Simulation summary

formula, symmetry, case, theory, result
Ni5Co, "Cmmm, #65", at the lattice parameters of CoCu5, PBEsol+DMFT, largest local d moment surviving at long times in the paramagnet 1.557 μB; largest instantaneous d-shell magnetic moment 1.858 μB
ScSbS2, "P1, #1", at the lattice parameters of ScBiS2, r2SCANh, calculated smallest valence-to-conduction band gap at the same k-point 1.895 eV